{"formula": "BPSG (Si28B6P4O75 model, Si:B:P = 14:3:2)", "case": "reaction B-O + CH3OH → B-OCH3 + H-O of one molecule with one B-O bond, at one 1.35 Å bond selected for low product energy, attacked B coordinated by 3 O, leaving O by 1 B and 1 Si, B–O–Si angle 155°", "xc": "r2SCAN+rVV10", "remark": "this method missed its lab check on reaction energies; the glass is a bond-switching model; other bonds change too", "free energy of reaction (each gas at 1 bar, 25 °C) [eV]": -0.34, "free energy of reaction (each gas at 1 bar, 400 °C) [eV]": 0.35, "free energy of reaction (each gas at 1 bar, 900 °C) [eV]": 1.23}
{"formula": "GeSe with an amorphous structure", "case": "reaction Ge-Ge + CH3OH → Ge-OCH3 + H-Ge of one molecule with one Ge-Ge bond, reaction at one typical bond 2.47 Å long, with 2 Se and 2 Ge around the attacked germanium and 2 Se and 2 Ge around the outgoing one, whose remaining bonds lie 91°, 102° and 151° from the reacting bond", "xc": "r2SCAN+rVV10", "remark": "this method missed its lab check on reaction energies; a learned potential made the glass; other bonds change too", "free energy of reaction (each gas at 1 bar, 25 °C) [eV]": 2.07, "free energy of reaction (each gas at 1 bar, 400 °C) [eV]": 2.73, "free energy of reaction (each gas at 1 bar, 900 °C) [eV]": 3.54}
{"formula": "GeS2 with an amorphous structure", "case": "reaction S-S + CH3OH → S-OCH3 + H-S of one molecule with one S-S bond, representative 2.05 Å S–S bond, attacked S with 1 S + 1 Ge neighbours, leaving S with 1 S + 1 Ge at 101° to the bond", "xc": "r2SCAN+rVV10", "remark": "this method missed its lab check on reaction energies; a learned potential made the glass", "free energy of reaction (each gas at 1 bar, 25 °C) [eV]": 1.19, "free energy of reaction (each gas at 1 bar, 400 °C) [eV]": 1.81, "free energy of reaction (each gas at 1 bar, 900 °C) [eV]": 2.58}
{"formula": "Hf2Si2O5N2 with an amorphous structure", "case": "reaction Si-N + H2 → Si-H + H-N of one molecule with one Si-N bond, at one 1.74 Å bond picked as typical, with the attacked Si bonded to 1 O and 3 N, and the leaving N to 2 Si and 1 Hf at angles of 91° and 138° to the bond", "xc": "r2SCAN+rVV10", "remark": "this method missed its lab check on reaction energies; a learned potential made the glass; the search is unsure in glasses with a metal; the attacked bond doesn't fully break", "free energy of reaction (each gas at 1 bar, 25 °C) [eV]": 1.71, "free energy of reaction (each gas at 1 bar, 400 °C) [eV]": 2.21, "free energy of reaction (each gas at 1 bar, 900 °C) [eV]": 2.89}
{"formula": "LaAlO3 with an amorphous structure", "case": "reaction La-O + CH3OH → La-OCH3 + H-O of one molecule with one La-O bond, for cleavage of one typical La–O bond of length 2.68 Å, La center bound to 6 O, departing O bound to 1 Al and 3 La, angles at O of 92°, 100° and 141° to the bond", "xc": "r2SCAN+rVV10", "remark": "this method missed its lab check on reaction energies; a learned potential made the glass; other bonds change too; the search is unsure in glasses with a metal; the attacked bond doesn't fully break", "free energy of reaction (each gas at 1 bar, 25 °C) [eV]": 2.25, "free energy of reaction (each gas at 1 bar, 400 °C) [eV]": 3.04, "free energy of reaction (each gas at 1 bar, 900 °C) [eV]": 4.04}
{"formula": "GeO2 with an amorphous structure", "case": "reaction Ge-O + HBr → Ge-Br + H-O of one molecule with one Ge-O bond, at a typical Ge–O–Ge linkage of 116°, breaking bond 1.76 Å, target Ge bonded to 4 O, leaving O to 2 Ge", "xc": "r2SCAN+rVV10", "remark": "this method missed its lab check on reaction energies; a learned potential made the glass; the attacked bond doesn't fully break", "free energy of reaction (each gas at 1 bar, 25 °C) [eV]": 1.01, "free energy of reaction (each gas at 1 bar, 400 °C) [eV]": 1.59, "free energy of reaction (each gas at 1 bar, 900 °C) [eV]": 2.33}
{"formula": "borosilicate glass with four B to 15 Si (modelled as Si30B8O72)", "case": "reaction B-O + HCl → B-Cl + H-O of one molecule with one B-O bond, at one 1.36 Å bond picked as typical, with the attacked B bonded to 3 O, and the leaving O to 1 B and 1 Si at an angle of 149° to the bond", "xc": "r2SCAN+rVV10", "remark": "this method missed its lab check on reaction energies; the glass is a bond-switching model; the attacked bond doesn't fully break", "free energy of reaction (each gas at 1 bar, 25 °C) [eV]": 1.01, "free energy of reaction (each gas at 1 bar, 400 °C) [eV]": 1.56, "free energy of reaction (each gas at 1 bar, 900 °C) [eV]": 2.27}